Simulation summary

Within PBE, Co1 La1 Si1 (#109) is found to have a formation energy from the elements of -0.56 eV atom⁻¹.
Br1 Cr1 Te1 (#156) was studied in HSE06, where its theoretical Eg equals 1.03 eV.
Within r2SCAN, Ba2 I1 P7 (#11) is found to have a calculated density of 3.76 g/cm^3, a signed distance to the hull of all other phases (positive above) of -27 meV atom⁻¹ and a cohesive energy of the solid of 3.78 eV atom⁻¹.
Within r2SCAN linear response, Monte Carlo, Ba1 Fe2 S4 (#97) is found to have a Néel temperature from linear-response theory of 491 K.